Relaxed structures from a DFT study of N on O's site near the interface of amorphous Al2O3 on amorphous In3GaZn2O8

They can include metastable forms and reference structures, such as a clean host or a free molecule. Learned potentials proposed many of the starting structures, and made any amorphous part.

A periodic cell (Al104Ga20In60NO315Zn40, net moment 1 μB), relaxed in HSE06:
540
Lattice="11 11 0 -11 11 0 0 0 26.1985" pbc="T T T"
O -3.464 9.466 0.245
O 7.538 9.466 0.243
O 0.33 10.06 0.205
O 0.33 21.059 0.204
In -2.758 3.519 0.397
In -2.755 14.523 0.395
O -5.471 7.181 0.609
O 5.529 7.182 0.61
In 2.582 3.749 0.658
In 2.58 14.75 0.656
Zn -4.072 11.226 0.803
Zn 6.926 11.226 0.798
Zn -7.4 11.337 0.771
Zn 3.597 11.336 0.769
O -1.755 5.165 1.016
Ga -5.262 5.298 1.043
O -1.757 16.169 1.024
Ga -5.259 16.3 1.047
In 3.463 7.462 1.097
O 1.31 7.708 1.136
In -1.62 9.089 1.081
O -5.007 14.194 1.137
O 5.99 14.191 1.138
In 3.463 18.465 1.095
O 1.311 18.708 1.135
In -1.62 20.088 1.082
O 3.869 5.22 1.414
In 0.102 6.004 1.418
O 3.868 16.221 1.414
In 0.102 17.006 1.418
Zn 0.057 2.411 1.612
Zn 0.059 13.408 1.616
O -1.815 2.252 1.708
O -7.73 9.67 1.746
O 3.267 9.67 1.744
O -1.814 13.258 1.708
O -7.699 13.032 1.918
O 3.297 13.034 1.913
Zn -9.667 9.709 1.95
Zn 1.33 9.707 1.955
O 1.052 3.968 2.273
O 1.05 14.972 2.271
O -1.538 7.483 2.399
O -5.142 11.131 2.429
O 5.86 11.125 2.424
O -1.535 18.487 2.405
O -2.143 10.499 2.576
O 8.862 10.493 2.582
O -10.132 11.792 2.571
O 0.868 11.787 2.577
O -4.471 5.667 2.748
Zn -2.532 5.721 2.716
Zn -2.53 16.725 2.725
In -5.64 13.13 2.773
In 5.356 13.121 2.774
O -4.468 16.669 2.751
O -7.085 7.263 3.148
O 3.914 7.256 3.151
Zn 4.124 5.174 3.421
Zn 4.129 16.169 3.418
Zn -2.125 2.7 3.541
Ga -0.673 11.08 3.503
Ga 10.333 11.083 3.499
Ga -8.65 12.535 3.478
Ga 2.352 12.536 3.477
Zn -2.125 13.708 3.54
O 0.573 6.489 3.603
In -6.74 9.438 3.581
O 0.244 9.431 3.636
In 4.261 9.442 3.576
O 0.576 17.498 3.609
O 0.255 20.436 3.636
O -1.564 4.488 4.011
O -3.838 12.96 3.952
O 7.161 12.951 3.951
O -1.558 15.492 4.023
Ga -0.793 7.721 4.108
Ga -0.795 18.729 4.115
O -4.862 8.929 4.188
O 6.137 8.927 4.184
In -3.743 10.699 4.155
In 7.259 10.694 4.157
O -6.265 14.508 4.178
O 4.735 14.502 4.179
In 0.648 4.426 4.312
Zn 2.313 7.099 4.298
O -7.48 11.338 4.29
O 3.545 11.357 4.282
In 0.652 15.434 4.31
Zn 2.321 18.095 4.297
O -0.966 1.466 4.618
In -4.57 6.902 4.577
In 6.432 6.904 4.587
O -0.963 12.474 4.612
O 2.665 5.264 4.84
O 2.675 16.263 4.833
O 1.773 2.574 4.887
O 1.773 13.581 4.881
O -2.46 7.136 4.993
O -2.458 18.137 5
O -8.056 8.692 5.232
O 2.927 8.717 5.199
Zn 1.169 9.491 5.4
Zn 1.186 20.482 5.389
O -2.18 10.168 5.592
O 8.808 10.16 5.608
In -4.693 13.888 5.617
In 6.31 13.875 5.617
O -4.148 4.99 5.676
O -4.146 16.001 5.683
O -0.163 8.077 5.894
O -0.165 19.098 5.894
In -2.05 4.972 6.047
Zn -6.677 11.508 6.045
O -4.66 11.488 5.987
Zn 4.329 11.498 6.049
O 6.348 11.486 5.996
In -2.039 15.973 6.059
In 3.115 3.887 6.231
In 3.122 14.877 6.217
O 0.08 4.832 6.279
O -5.824 6.945 6.268
O 5.185 6.962 6.284
O 0.111 15.861 6.28
Zn 1.162 1.59 6.526
In -1.838 12.046 6.483
In 9.153 12.036 6.489
Zn 1.15 12.612 6.522
O -6.485 13.393 6.61
O 4.518 13.386 6.612
O -2.892 13.948 6.745
O -2.889 2.937 6.75
In -2.123 8.398 6.824
In -2.127 19.395 6.841
O -9.829 10.653 6.873
O 1.1 10.686 6.866
Zn 0.359 6.524 7.111
In 3.857 8.238 7.12
In -7.107 8.254 7.122
Zn 0.374 17.575 7.064
Zn -5.14 5.47 7.309
Zn -5.14 16.477 7.318
O -0.401 2.009 7.507
O -0.415 13.073 7.486
O -1.668 6.41 7.635
O -6.682 10.286 7.603
O 4.323 10.271 7.603
O -1.655 17.41 7.641
O 2.124 2.823 7.756
N 1.757 7.764 7.761
O 2.127 13.828 7.752
O 1.786 18.758 7.864
O -3.816 8.741 7.971
O 7.176 8.726 7.997
In 6.442 10.745 8
In -4.557 10.756 7.994
O 4.176 4.707 8.09
O 4.172 15.711 8.077
Ga 0.914 9.476 8.221
Ga 0.935 20.464 8.223
O 8.358 11.546 8.404
O -2.639 11.563 8.385
In -6.992 13.529 8.703
In 4.007 13.536 8.7
O -0.844 9.199 8.829
In -3.213 13.765 8.846
In 7.778 13.767 8.848
O -0.813 20.138 8.794
O -4.178 4.814 8.917
O -5.042 12.709 8.925
O 5.953 12.706 8.933
O -4.177 15.816 8.924
In 0.369 2.993 9.113
In 0.368 14.008 9.112
O -6.623 8.021 9.217
Zn -2.368 5.587 9.25
O 4.304 8.023 9.264
Zn -2.367 16.588 9.252
O -1.564 3.832 9.709
O -1.567 14.835 9.717
O -9.166 9.638 9.834
O 1.826 9.643 9.841
Zn 2.269 18.507 9.814
Zn 2.326 7.561 9.892
In -4.436 8.144 9.867
In 6.563 8.145 9.9
In -7.032 10.091 9.854
In 3.964 10.109 9.85
O -7.715 12.051 9.983
O 3.278 12.058 9.973
In 4.808 16.216 10.041
In 4.821 5.196 10.057
O -4.922 10.169 10.171
O 6.069 10.163 10.174
In -1.713 11.065 10.16
In 9.269 11.088 10.191
O -0.117 1.3 10.349
Ga -0.842 8.066 10.344
O -0.115 12.303 10.332
Ga -0.856 19.059 10.345
O 1.802 3.75 10.398
O -2.483 7.191 10.412
O 1.794 14.774 10.394
O -2.498 18.191 10.417
O 0.565 6.938 10.59
O 0.518 17.919 10.638
Zn -9.466 11.427 10.666
Zn 1.535 11.443 10.673
O -6.392 14.25 10.717
O 4.597 14.268 10.712
Zn -5.032 12.633 10.925
O -3.019 12.659 10.879
Zn 5.951 12.668 10.934
O 7.966 12.681 10.887
O 3.214 6.296 11.095
O -5 6.518 11.126
O 6.001 6.511 11.137
O 3.199 17.319 11.051
O -1.154 9.513 11.534
O -1.172 20.518 11.524
Ga -8.022 13.788 11.569
Ga 2.964 13.825 11.57
In 1.42 5.315 11.848
In -1.792 2.976 11.877
In -1.784 13.956 11.875
In 1.397 16.338 11.851
O -7.283 9.533 12.015
O 3.714 9.529 12.017
Zn -3.148 6.416 12.156
Zn -3.132 17.398 12.16
In -6.53 7.484 12.288
In 4.485 7.481 12.309
O -8.902 12.327 12.311
O 2.101 12.355 12.31
O -0.172 4.018 12.427
O -0.166 14.996 12.434
O -3.06 4.549 12.617
O -3.049 15.537 12.621
O -4.787 8.544 12.728
O 6.223 8.558 12.717
O -5.65 12.219 12.692
O 5.347 12.227 12.696
Zn -5.489 10.332 12.805
Zn 5.505 10.34 12.801
O 2.888 15.145 12.849
O 2.888 4.102 12.856
O -0.977 1.425 13.311
Ga -1.09 8.974 13.314
O -0.97 12.417 13.319
Ga -1.092 19.975 13.308
O -2.319 7.591 13.516
O -2.319 18.591 13.512
Ga 0.843 1.453 13.606
Ga 0.849 12.458 13.611
O 0.615 8.393 13.749
In 2.459 9.447 13.667
In -8.544 9.451 13.662
O 0.611 19.398 13.747
O 0.877 5.685 13.997
O 3.407 7.531 14.018
O 0.857 16.689 13.997
O 3.402 18.53 14.009
Al -0.05 4.231 14.154
Ga -5.098 13.036 14.214
Ga 5.899 13.043 14.218
Al -0.052 15.224 14.158
Al -3.485 4.217 14.295
O -5.322 14.88 14.256
O 5.674 14.886 14.255
Al -3.482 15.208 14.298
Zn 3.842 4.461 14.386
Zn 3.844 15.479 14.383
O -3.293 13.411 14.47
O 7.705 13.419 14.467
In -3.887 8.513 14.603
In 7.114 8.519 14.601
O -9.652 10.966 14.57
O 1.358 10.968 14.569
O 0.934 2.897 14.74
O -4.65 10.461 14.69
O 6.344 10.463 14.688
O 0.942 13.899 14.747
O -1.581 9.942 14.834
O 9.413 9.944 14.827
O -1.559 4.501 15.039
Al 0.738 7.093 14.953
Al 0.732 18.098 14.951
O -1.558 15.49 15.051
In -1.853 12.085 15.219
In 9.143 12.091 15.215
O -3.728 5.698 15.369
O -3.725 16.694 15.368
O -7.949 9.381 15.729
O 3.053 9.379 15.735
O 4.044 5.769 15.915
O -0.804 7.259 15.865
Al -7.373 7.632 15.856
Al 3.629 7.631 15.862
O -5.751 12.574 15.938
O 5.248 12.577 15.94
O 4.043 16.773 15.916
O -0.81 18.262 15.865
Al -2.036 5.972 15.957
O -5.388 7.681 15.955
O 5.615 7.68 15.951
Al -2.035 16.967 15.96
O 1.912 6.875 16.217
O 1.909 17.877 16.212
O 3.01 3.53 16.288
Al -1.241 8.967 16.311
Al -9.184 10.533 16.273
Al 1.819 10.533 16.273
Al -4.851 11.068 16.306
Al 6.147 11.069 16.306
O 3.009 14.533 16.294
Al -1.245 19.971 16.307
Al -5.24 5.859 16.404
Al 5.762 5.856 16.402
Al 1.218 2.652 16.5
Al 1.221 13.653 16.509
O -2.93 8.478 16.626
O 8.066 8.487 16.624
O -0.619 2.078 16.683
Al 2.375 5.195 16.707
O -0.616 13.075 16.688
Al 2.373 16.198 16.707
O -3.171 11.413 16.797
O 7.828 11.417 16.794
O 0.281 9.729 16.939
O -8.957 12.153 16.888
O 2.047 12.152 16.889
O 0.277 20.73 16.938
O 0.647 4.322 17.045
Al -6.46 13.873 16.962
Al 4.539 13.876 16.964
O 0.646 15.325 17.047
O -5.268 15.187 17.233
O 5.731 15.189 17.233
Al -1.226 3.592 17.398
O -5.51 9.852 17.401
O 5.489 9.852 17.4
Al -1.226 14.592 17.394
O -2.113 5.174 17.539
Al -4.472 8.281 17.495
Al 6.527 8.281 17.494
O -2.113 16.175 17.544
O -2.961 13.903 17.833
O 8.038 13.903 17.835
O -7.167 7.762 17.867
O 3.837 7.76 17.868
O -4.387 6.418 17.97
O -4.386 17.418 17.968
Al -3.739 4.474 18.117
Al -3.739 15.472 18.118
O -8.422 10.275 18.219
O 2.58 10.274 18.222
Al -6.928 9.416 18.34
Al 4.073 9.415 18.341
Al -3.091 12.248 18.348
Al 7.909 12.248 18.347
O 2.534 5.317 18.459
O -6.803 13.046 18.459
O 4.198 13.047 18.46
O 2.533 16.321 18.459
Al 0.823 9.64 18.677
Al -8.466 12.152 18.716
Al 2.535 12.151 18.717
Al 0.821 20.64 18.676
O 1.421 2.591 18.82
O 1.421 13.592 18.815
Al 2.689 6.978 18.955
Al 2.688 17.981 18.955
Al 1.088 4.39 19.085
Al 1.087 15.391 19.084
O -0.806 3.515 19.188
O 1.312 8.021 19.166
O -4.203 8.561 19.25
O 6.796 8.56 19.249
O -4.541 11.635 19.165
O 6.459 11.634 19.164
O -0.805 14.516 19.187
O 1.311 19.023 19.167
O -0.86 9.117 19.277
O -0.861 20.118 19.278
O -1.68 11.91 19.366
O 9.32 11.91 19.366
Al -0.121 1.874 19.546
O 0.025 5.778 19.451
Al -0.121 12.874 19.542
O 0.024 16.78 19.451
O -10.229 11.226 19.568
O 0.772 11.227 19.566
Al -3.807 6.832 19.697
Al -3.808 17.832 19.696
O -3.519 4.775 19.873
Al -0.354 7.464 19.911
O -3.52 15.775 19.873
Al -0.356 18.464 19.911
Al -1.582 5.068 19.952
O -2.094 6.836 20.03
Al -5.937 12.577 19.971
Al 5.064 12.577 19.971
Al -1.583 16.068 19.95
O -2.095 17.836 20.031
O -6.494 9.396 20.135
O 4.506 9.395 20.135
Al -4.645 10.026 20.283
Al 6.355 10.025 20.283
Al -1.534 10.382 20.261
Al 9.466 10.383 20.262
O -7.665 11.915 20.402
O 3.335 11.915 20.403
O 3.409 6.809 20.553
O 3.41 17.809 20.552
O 1.814 4.342 20.91
O -5.09 6.425 20.878
O 5.909 6.425 20.877
O 1.814 15.343 20.908
O -5.109 13.872 20.972
O 5.893 13.872 20.972
O -3.049 10.24 21.056
O 7.951 10.24 21.056
O 0.425 1.925 21.283
Al -6.199 7.804 21.293
Al 4.801 7.803 21.293
O 0.426 12.925 21.28
Al -4.887 15.672 21.327
Al 6.114 15.671 21.327
O -5.45 11.405 21.382
O 5.55 11.405 21.381
Al -7.228 10.518 21.476
Al 3.772 10.517 21.475
Al -10.068 11.212 21.47
Al 0.932 11.212 21.468
O -1.186 4.661 21.63
O 0.127 7.455 21.624
O -8.942 9.851 21.553
O 2.058 9.851 21.552
O -1.186 15.662 21.63
Al 2.918 16.527 21.649
O 0.126 18.456 21.624
Al 2.918 5.527 21.65
O -0.612 10.431 21.741
O 10.387 10.431 21.742
O -4.863 8.832 21.957
O 6.137 8.831 21.957
Al 1.348 3.124 22.093
Al 1.348 14.125 22.091
O 4.334 4.602 22.219
O 4.334 15.602 22.218
Al -4.513 12.715 22.303
Al 6.487 12.714 22.304
Al 1.673 8.178 22.391
Al 1.673 19.178 22.391
Al 0.082 5.78 22.52
Al 0.081 16.78 22.519
O -7.405 8.289 22.583
O 3.595 8.289 22.583
Al -3.474 9.608 22.643
Al 7.525 9.608 22.644
O -2.856 13.32 22.695
O 8.145 13.319 22.695
O -3.846 4.876 22.837
O 1.855 6.328 22.806
O -3.846 15.877 22.836
O 1.855 17.328 22.805
Al -2.2 4.13 22.984
O -8.268 13.437 23.017
O 2.732 13.437 23.016
Al -2.2 15.13 22.984
O 0.607 4.069 23.337
O -7.044 10.94 23.286
O 3.955 10.94 23.284
O 0.607 15.069 23.335
Al -0.587 10.009 23.43
O -10.008 11.432 23.435
O 0.991 11.433 23.433
Al -0.588 21.009 23.431
O -2.062 8.918 23.461
Al -6.882 14.417 23.519
Al 4.117 14.417 23.518
O -2.062 19.918 23.461
O -3.998 11.106 23.557
O 7 11.105 23.555
O -5.441 13.401 23.689
O 5.558 13.401 23.689
O -1.227 5.907 23.753
O -1.227 16.908 23.753
O 0.708 8.821 23.859
Al -8.376 11.875 23.879
Al 2.623 11.875 23.877
O 0.707 19.82 23.859
O -6.034 6.452 24.092
O 4.966 6.452 24.091
Al -4.489 5.776 24.24
Al -6.9 7.918 24.212
Al 4.1 7.918 24.213
Al -4.489 16.776 24.24
Al -5.614 10.816 24.334
Al 5.384 10.816 24.333
Al -2.476 12.524 24.256
Al 8.526 12.526 24.256
Al -1.799 7.398 24.407
Al -1.799 18.398 24.407
O -1.677 3.371 24.603
O -1.196 11.33 24.561
O 9.804 11.33 24.561
O -1.677 14.372 24.603
O -3.491 7.132 24.834
O -5.656 9.114 24.806
O 5.343 9.114 24.806
O -3.491 18.133 24.834
Al 0.058 3.829 24.969
Al 0.058 14.829 24.968
O 2.777 8.053 25.349
O -7.01 14.389 25.303
O 3.989 14.391 25.302
O 2.777 19.054 25.347
Al 0.51 0.592 25.353
Al 0.509 11.593 25.352
O 2.327 11.609 25.549
O -4.425 4.635 25.591
Al 0.976 8.41 25.621
O -8.672 11.61 25.552
O -3.56 12.796 25.645
O 7.439 12.795 25.643
Al -5.335 13.581 25.591
Al 5.663 13.58 25.591
O -4.424 15.637 25.591
Al 0.975 19.409 25.62
O -0.785 7.785 25.786
Al -4.5 8.222 25.813
Al 6.5 8.222 25.814
O -5.831 11.762 25.824
O 5.167 11.762 25.823
O -0.785 18.784 25.787
O 0.428 2.309 25.852
O 0.428 13.309 25.853
O 1.009 4.919 25.979
O 1.007 15.921 25.978
